Computed values

When MgAgAs-type LuNiSb is calculated with strained cells' levels (r²SCAN, without spin-orbit coupling), the holes' deformation potential is 2.7 eV.